The band of the C-H stretch of CH bonded to two C and Ru (5 modes per cell) at the reacting site before the step O-Ru(C5H5)* + H2O + H2O → O-Ru(OH)* + CpH + H2O (earlier: RuCp2 binds at O-H and loses Cp as CpH) on α-cristobalite SiO2(101) surface with 4.9 single silanol groups per nm² (1.6 nm² cell) was studied in rev-vdW-DF2, where its mean length of the stretching bonds equals 1.090 Å.

Within r2SCAN+rVV10, the band of the O-H stretch of hydrogen-bonded OH bonded to two Al (one mode per cell) at the reacting site before the step Ru(chd)(CO)3 → Ru(chd)(CO)2* + CO (chd = 1,3-cyclohexadiene) on hydroxylated α-Al2O3(0001), with 15.3 bridging OH per nm² (1.4 nm² cell) is found to have a mean length of the stretching bonds of 0.973 Å, a Cartesian force constant between the bond's two atoms (along the bond) of 43.7 eV/Å² and a hydrogen-bond length from H to O of 2.08 Å.

The band of the symmetric C-H stretch of CH3 bonded to C (6 modes per cell) at the reacting site after the step N-H* + Mo(NtBu)2(NMe2)2 → N-Mo(NtBu)2(NMe2)* + HNMe2 on β-Si3N4(0001) with surface densities of 6.0 nm⁻² for NH2 and 6.0 nm⁻² for NH (1.5 nm² cell) was studied in rev-vdW-DF2 (remark: the product may have lower forms), where its mean length of the stretching bonds equals 1.102 Å.

The band of the Hf-O stretch of OH bonded to two Hf (one mode per cell) at the reacting site before the step O-H* + O-MoO2Cl* → (O)2MoO2* + HCl (earlier: MoO2Cl2 binds at O-H and loses Cl as HCl) on (-111) facet of monoclinic HfO2 hydroxylated to 2.3 terminal and 2.3 bridging OH sites per nm² (1.3 nm² cell) was studied in rev-vdW-DF2 (remark: other bonds also changed, which the equation doesn't show), where its mean length of the stretching bonds equals 2.102 Å.